DFT results

Formula	System	Functional	Remark	Result
α-cristobalite SiO2(101) with 4.9 single silanols per nm²	band of the umbrella of CH3 bonded to Si (3 modes per cell) at the reacting site before the step O-SiMe3* + AlMe3 → O-AlMe2* + SiMe4 (earlier: SiMe3(NMe2) binds at O-H and loses NMe2 as HNMe2), 1.6 nm² cell	GGA-PBEsol	not checked against measurements; rough, from few k-points	IIR per cell (in-plane, x + y) 99 km/mol
bare monoclinic ZrO2(-111)	band of the antisymmetric deformation of CH3 bonded to Si (mixed with the antisymmetric deformation of CH3 bonded to N; 7 modes per cell) at the reacting site after the step SiMe3(NMe2) → SiMe3* + NMe2*, 1.3 nm² cell	GGA-PBEsol	not checked against measurements; the product may have lower forms; rough, from few k-points	IIR per cell (in-plane, x + y) 25 km/mol
amorphous InGaZnO₄ slab bearing 6.9 OH per square nanometer of surface	band of the bend of OH bonded to In and Zr (the 2nd highest in wavenumber of 3 such; one mode per cell) at the reacting site after the step O-ZrCl3* + H2O → O-ZrCl2(OH)* + HCl (earlier: ZrCl4 binds at O-H and loses Cl as HCl), 1.2 nm² surface cell	r2SCAN+rVV10	not checked against measurements; one small patch, and a learned potential made the glass; other bonds also changed, which the equation doesn't show; the product may have lower forms	IR intensity per cell from the dynamic dipole normal to the surface 65 km/mol
Si(100)-(2×1) with the dangling bond of each dimer atom saturated by H	band of the Ru-C stretch of CH bonded to two C and Ru (mixed with the skeletal bend at CH bonded to two C and Ru; one mode per cell) at the reacting site after the step Si-H* + Ru(EtCp)(dmpd) → Si-Ru(EtCp)* + Hdmpd (dmpd = 2,4-dimethylpentadienyl), 1.2 nm² surface cell	r2SCAN+rVV10	not checked against measurements; the product may have lower forms	IR intensity per cell from the dynamic dipole normal to the surface 0.0 km/mol
aminated monoclinic HfO₂(001) covered with bridging NH₂ (3.8 per nm²) and bridging OH (3.8 per nm²)	band of the wag of NH2 bonded to two Hf (mixed with the twist of NH2 bonded to two Hf; 2 modes per cell) at the reacting site before the step N-H* + MoO2Cl2 → N-MoO2Cl* + HCl, 1.1 nm² surface cell	rev-vdW-DF2	not checked against measurements	IR intensity per cell from the dynamic dipole normal to the surface 2.0 km/mol
β-Si₃N₄(0001) with 6.0 NH₂/nm² and 6.0 NH/nm²	band of the antisymmetric N-H stretch of weakly hydrogen-bonded NH2 bonded to Si (one mode per cell) at the reacting site after the step Ru(chd)(CO)3 → Ru(chd)(CO)2* + CO (chd = 1,3-cyclohexadiene), 1.5 nm² surface cell	rev-vdW-DF2	not checked against measurements; the product may have lower forms	IR intensity per cell from the dynamic dipole normal to the surface 14 km/mol
Mo(110) with no preadsorbed species	band of the bend of SiH bonded to four Mo (the higher in wavenumber of 2 such; one mode per cell) at the reacting site after the step SiH3* → SiH2* + H* (earlier: SiH4 dissociates at its bond to H), 1.1 nm² surface cell	rev-vdW-DF2	not checked against measurements; the product may have lower forms	IR intensity per cell from the dynamic dipole normal to the surface 2.4 km/mol
Cu(111) with no preadsorbed species	band of the symmetric Mo-O stretch of O bonded to Cu and Mo (one mode per cell) at the reacting site after the step MoO2Cl2 → MoO2Cl* + Cl*, 0.9 nm² surface cell	rev-vdW-DF2	not checked against measurements; the product may have lower forms	IR intensity per cell from the dynamic dipole normal to the surface 3.7 km/mol
Si0.5Ge0.5(100), with OH on each dimer's Si and H on its Ge, on alternate sides of the row	band of the bend of GeH bonded to three Si (2 modes per cell) at the reacting site before the step O-H* + MoO2Cl2 → O-MoO2Cl* + HCl, 1.2 nm² cell	GGA-PBEsol	not checked against measurements; one random arrangement of the alloy	IR intensity per cell from the dynamic dipole normal to the surface 1.0 km/mol
bare Ru(0001)	band of the symmetric Si-Cl stretch of Cl bonded to Ru and Si (mixed with the Ru-Si stretch of Si bonded to three Cl and Ru; one mode per cell) at the reacting site after the step SiCl4 → SiCl3* + Cl*, 1.0 nm² cell	GGA-PBEsol	not checked against measurements; the product may have lower forms	IR intensity per cell from the dynamic dipole normal to the surface 0.5 km/mol